First-principles data

ZnInGaO4 (indium gallium zinc oxide) (R3m, rhombohedral), Mg incorporated on the In sublattice (Mg_In), ordered structure, charge state -1, phonon-carrier scattering neglected, directionally averaged by r²SCAN + T-matrix and Boltzmann transport (remark: this method missed its lab check on dopants that give free carriers; the defect's scattering is probably a little low; the real, disordered material conducts heat much less well) → lattice thermal conductivity at 300 K (1e17 defects/cm³) 24.8 W/(m K), lattice thermal conductivity at 300 K (1e18 defects/cm³) 24.7 W/(m K), lattice thermal conductivity at 300 K (1e19 defects/cm³) 24.5 W/(m K), lattice thermal conductivity at 300 K (1e20 defects/cm³) 22.8 W/(m K), lattice thermal conductivity at 300 K (1e21 defects/cm³) 15.8 W/(m K)
zincblende indium phosphide (F-43m, cubic), Re incorporated on the In sublattice (Re_In), neutral, defect concentration 1 × 10²⁰ cm⁻³ by r²SCAN + T-matrix and Boltzmann transport (remark: this method missed its lab check) → lattice thermal conductivity at 300 K (free paths limited by boundaries to 20 nm) 4.06 W/(m K), lattice thermal conductivity at 300 K (free paths limited by boundaries to 100 nm) 9.51 W/(m K), lattice thermal conductivity at 300 K (free paths limited by boundaries to 1000 nm) 20.7 W/(m K)